1. FeCN2 (P-6m2): AM05 magnetic moment 0.00 μB/atom
2. MnSi2 (manganese disilicide) (#181): LDA+SOC magnetic moment 0.32 μB/atom
3. Li2VI3F (#71): DFT (r2SCAN) magnetic moment 0.43 μB/atom
4. magnetite (ferroferric oxide) (#227), pressurized to 5 GPa: AM05 (remark: doubtful: the run may have ended in a false, metastable or unconverged electronic or spin state) magnetic moment 1.75 μB/atom [experiment: Fe3O4 (inverse spinel, Fd-3m) at ambient pressure: saturation moment per atom 0.586 μB (low temperature)]
5. Na4Ni5Pd (#8): DFT (r2SCAN) magnetic moment 0.36 μB/atom
6. GdSiO (#12), -1% uniaxial deformation along [11-20]: DFT (r2SCAN) magnetic moment 0.00 μB/atom
7. CrAuSe4 (#10): PBEsol+SOC magnetic moment 0.00 μB/atom
8. MnGaSn (#107), (001) plane strained biaxially by +1.5%: DFT (LDA) magnetic moment 0.00 μB/atom